We ran r²SCAN on Ta₄CaSe₈ [R3̄m] and found that its G is 27.2 GPa, its Young's modulus is 67.6 GPa, its negative ratio of transverse to axial strain is 0.24, its calculated density is 7.42 g/cc, its bulk modulus of elasticity is 39.5 GPa and its Ranganathan–Ostoja-Starzewski anisotropy index is 2.1.
When NpFr₂O₃ [Cmc2₁] is calculated with r2SCAN+rVV10, the energy above the ground-state hull is 13 meV per atom, the calculated density is 8.29 g/cc and the E_form (SOC) is -2.499 eV per atom.
When NbTiO₄ [P1̄] is calculated with r2SCAN+U, the nearest-neighbour bond length d(Nb–O) is 1.87 Å and the nearest-neighbour bond length d(Ti–O) is 1.95 Å.
When CaGeBr [R-3m] is calculated with r2SCAN+rVV10, the effective mass of holes in the a–b plane is 0.86 m₀ and the effective hole mass along the crystallographic c axis is 0.41 m₀.